DFT results

When Cd2SeTe (space group R3m) (+1% biaxial strain in the (0001) plane) is calculated with revPBE+D3(BJ), the volume per atom is 32 Å^3/atom.

When TiP-type zirconium monoarsenide (P63/mmc before relaxation) is calculated with PET-OMat-S (machine-learned potential), the heat of formation is -1.1 eV/atom.